Q: What does r2SCAN meta-GGA give for AgCuPd14 [Amm2]?
A: The resistivity–mean free path product along the worst axis is 10.3 ×10⁻¹⁶ Ω m² and the current spin polarisation P is 11 %.

Q: What does r2SCAN+rVV10 give for SrMgBi2 [P4/nmm]?
A: The resistivity–mean free path product along the worst axis is 456 ×10⁻¹⁶ Ω m².

Task: estimate the r2SCAN meta-GGA result for Y3Co2 [Pnnm].
Answer: resistivity–mean free path product along the worst axis 66.8 ×10⁻¹⁶ Ω m² and current spin polarisation P -35 %

Q: What does r2SCAN meta-GGA give for Ga2Ba5 [Ibam]?
A: The resistivity–mean free path product along the worst axis is 259 ×10⁻¹⁶ Ω m² and the current spin polarisation P is 94 %.

Task: estimate the r2SCAN meta-GGA result for BaRhIn3 [Cmmm].
Answer: resistivity–mean free path product along the worst axis 28.7 ×10⁻¹⁶ Ω m²

Q: What does r2SCAN meta-GGA give for Mo5Nb6Ti [Cmmm]?
A: The resistivity–mean free path product along the worst axis is 11.9 ×10⁻¹⁶ Ω m².

Task: estimate the r2SCAN meta-GGA result for Ga4ZnCu [I4/mcm].
Answer: resistivity–mean free path product along the worst axis 13.7 ×10⁻¹⁶ Ω m²

Q: What does r2SCAN meta-GGA give for Pd3MnSr2Ge4 [P-4m2]?
A: The resistivity–mean free path product along the worst axis is 48.8 ×10⁻¹⁶ Ω m² and the current spin polarisation P is 25 %.

Q: What does r2SCAN meta-GGA give for Ga3RhZr2 [Cm]?
A: The resistivity–mean free path product along the worst axis is 22.0 ×10⁻¹⁶ Ω m².

Q: What does r2SCAN meta-GGA give for In2Mg [Cmcm]?
A: The resistivity–mean free path product along the worst axis is 11.9 ×10⁻¹⁶ Ω m².

Q: What does r2SCAN+rVV10 give for PdSb3Se6 [P21/m]?
A: The resistivity–mean free path product along the worst axis is 838 ×10⁻¹⁶ Ω m².

Q: What does r2SCAN meta-GGA give for Mg3PdAg2 [P4/mmm]?
A: The resistivity–mean free path product along the worst axis is 11.3 ×10⁻¹⁶ Ω m².